HSE06 on r2SCAN geometries run on amorphous InGaZnO4, O atom (bonded to 1 In, 1 Ga and 1 Zn; to 2 In, 1 Ga and 1 Zn without the defect; 3.79 Å from the defect) at interstitial H (charge +1; as a hydroxyl; nearest metals Zn at 2.5 Å, Ga at 2.5 Å, In at 2.6 Å, Zn at 2.6 Å and In at 2.9 Å) (remark: such values missed their lab check; a learned potential made the glass; includes a lasting rearrangement of the glass) finished: ¹⁷O quadrupole coupling C_Q (eQV_zz/h) = -2.64 MHz